Calculated properties

formula & space group & theory & ΔH$_f$ [eV/atom] \\
\hline
ThNi4Zn & F-43m & r2SCAN & -0.37 \\
TlSbF$_4$ & P2$_1$/c & r2SCAN & -2.34 \\
La2O2Br & I4/mmm & r2SCAN+D3 & -3.18 \\
CaZnSi & Pnma & LAK & -0.42 \\
ThAcO$_2$N & P3m1 & r2SCAN & -3.02 \\
sodium lithium arsenide NaLi$_2$As & Fm$\bar{3}$m & r2SCAN & -0.71 \\
MnCrO2(OH)2 & Fdd2 & r2SCAN+U & -1.79 \\
zirconium vanadium sulfide ZrV$_2$S$_4$ & C2/m & r2SCAN+D4 & -1.50 \\